Within r2SCAN+rVV10, trigonal Se (10-10) covered by cubic GeTe (111) is found to have a work of separation of 0.335 J/m², a shortest distance across of 2.97 Å and an interface dipole of 0.140 eV. orthorhombic Co2Si (001) covered by monoclinic MoO2 (100), fit 2 was studied in r2SCAN+rVV10, where its work of separation equals 1.94 J/m², its shortest distance across equals 1.82 Å and its contact potential equals -0.522 eV.